Simulation summary

crystal; symmetry; case; theory; calculated band gap [eV]
tetragonal Ti2Au3Ag; P4mm; -; HSE06; 0.00
orthorhombic BaPb2F6; Immm; at 10 GPa; PBEsol; 4.30